Computed values

Ga7AlN6P2 [Cm], Al(Ga)⁰ center (site 6 of 7), 32-atom supercell, referenced to the pure elements by DFT (PBEsol) -> defect formation energy -1.05 eV
CaMg5Y4 [P4/mmm], Y(Mg)⁰ center (site 2 of 3), 40-atom supercell, referenced to the pure elements by r2SCAN meta-GGA -> defect formation energy 0.92 eV